According to DFT (r2SCAN), barium magnesium oxide (BaMgO$_{2}$) [#123] has a calculated density of 4.81 g/cm³, a ΔE vs. competing phases of 680 meV atom⁻¹ and an energy of cohesion of 4.54 eV/atom.